Computed values

## Zr4O4TeS3 in Cm
r2SCAN+D3(BJ) results
energy of mixing ΔE_mix (reference states: ZrOTe and ZrOS, both in space group P63mc): 25.89 meV atom⁻¹